| formula | symmetry | method | ΔH$_{f}$ [eV per atom] |
|---|---|---|---|
| Zr$_{2}$Pb$_{2}$C | P$\bar{3}$m1, #164 | r2SCAN | -0.50 |
| Cu$_{6}$GaAl | P4/mmm, #123 | r2SCAN | -0.15 |
| KPb$_{2}$F$_{5}$ | Imm2, #44 | r2SCAN | -2.63 |
| Pb4O3IF | P42/mnm | r2SCAN+rVV10 | -1.42 |
| Ta$_{2}$CAs | P6$_{3}$/mmc, #194 | r2SCAN | -0.67 |
| zavaritskite (BiOF) | P4/nmm, #129 | r2SCAN+D4 | -1.99 |
| RaAl2Ge2 | P4/nmm | r2SCAN | -0.29 |
| BaPtCd | P4/nmm | r2SCAN | -0.66 |